Calculated properties

According to DFT-r2SCAN, ordered ScIn0.75Al0.25 (P4/mmm) has an Al 3p electron count per atom (filled states) of 2.5 and an occupied Al 3p band centre relative to E_F of -2.43 eV. At the r2SCAN+U level, Br6 Na1 Pu1 V1 (P-31c) shows a Pu 6d electron count per atom (filled states) of 1.8, a Pu 5f electron count per atom (filled states) of 5.3, an occupied Pu 5f band centre relative to the VBM of -1.05 eV, a V 3d electron count per atom (filled states) of 3.6, an occupied V 3d band centre relative to the VBM of -0.71 eV and a Br 4p electron count per atom (filled states) of 5.4. According to DFT-r2SCAN, Ga1 Sc6 Zn2 (Immm) has a Ga 4p electron count per atom (filled states) of 3.0 and an occupied Ga 4p band centre relative to E_F of -2.01 eV. At the DFT-r2SCAN level, HfNbSnC (P63mc) shows a Hf 5d electron count per atom (filled states) of 3.0, a Nb 4d electron count per atom (filled states) of 4.1, an occupied Nb 4d band centre relative to E_F of -3.17 eV, a Sn 5s electron count per atom (filled states) of 1.4, an occupied Sn 5s band centre relative to E_F of -8.04 eV and a Sn 5p electron count per atom (filled states) of 2.7. At the DFT-r2SCAN level, ordered Mg0.5Zn2.5Zr2 (P4/mmm) shows a Zr 4d electron count per atom (filled states) of 3.6, an occupied Zr 4d band centre relative to E_F of -1.81 eV, a Zn 3d electron count per atom (filled states) of 9.9 and an occupied Zn 3d band centre relative to E_F of -7.44 eV. At the DFT-r2SCAN level, Ga1 Mn2 Mo1 (P4/mmm) shows a Mn 3d electron count per atom (filled states) of 5.6, an occupied Mn 3d band centre relative to E_F of -2.90 eV, a Mo 4d electron count per atom (filled states) of 5.4, an occupied Mo 4d band centre relative to E_F of -2.59 eV, a Ga 4s electron count per atom (filled states) of 1.2 and an occupied Ga 4s band centre relative to E_F of -7.25 eV. According to r2SCAN+rVV10, C18H12FeN5O3 (P21) has a Fe 3d electron count per atom (filled states) of 6.4, an occupied Fe 3d band centre relative to the VBM of -1.95 eV, a C 2p electron count per atom (filled states) of 2.5, an occupied C 2p band centre relative to the VBM of -5.57 eV, an O 2p electron count per atom (filled states) of 4.4 and an occupied O 2p band centre relative to the VBM of -4.47 eV. At the DFT-r2SCAN level, Ga2 Ni4 Sc1 (Fmmm) shows a Sc 3d electron count per atom (filled states) of 2.0, an occupied Sc 3d band centre relative to E_F of -2.32 eV, a Ni 3d electron count per atom (filled states) of 8.9, an occupied Ni 3d band centre relative to E_F of -1.92 eV, a Ga 4s electron count per atom (filled states) of 1.2 and an occupied Ga 4s band centre relative to E_F of -7.33 eV. According to DFT-r2SCAN, ScNi12Sn3 (P4/mmm) has a Sc 3d electron count per atom (filled states) of 2.1, an occupied Sc 3d band centre relative to E_F of -2.50 eV, a Ni 3d electron count per atom (filled states) of 8.9, an occupied Ni 3d band centre relative to E_F of -1.79 eV, a Sn 5s electron count per atom (filled states) of 1.5 and an occupied Sn 5s band centre relative to E_F of -8.55 eV. At the r2SCAN+rVV10 level, La8 S3 Se4 Si1 (R-3m) shows a La 5d electron count per atom (filled states) of 2.1, a La 4f electron count per atom (filled states) of 0.2, an occupied La 4f band centre relative to E_F of -2.34 eV, a Si 3p electron count per atom (filled states) of 2.9, an occupied Si 3p band centre relative to E_F of -1.66 eV and a Se 4p electron count per atom (filled states) of 4.5. At the DFT-r2SCAN level, Eu2 H7 Rh1 (C2/c) shows a Eu 5d electron count per atom (filled states) of 1.4, an occupied Eu 5d band centre relative to E_F of -4.54 eV, a Eu 4f electron count per atom (filled states) of 6.9, an occupied Eu 4f band centre relative to E_F of -0.26 eV, a Rh 4d electron count per atom (filled states) of 8.2 and an occupied Rh 4d band centre relative to E_F of -4.31 eV. At the DFT-r2SCAN level, Ga5 Mg5 Pt2 (C2/m) shows a Pt 5d electron count per atom (filled states) of 9.2, an occupied Pt 5d band centre relative to E_F of -3.99 eV, a Ga 4s electron count per atom (filled states) of 1.4, an occupied Ga 4s band centre relative to E_F of -6.65 eV, a Ga 4p electron count per atom (filled states) of 2.8 and an occupied Ga 4p band centre relative to E_F of -3.33 eV.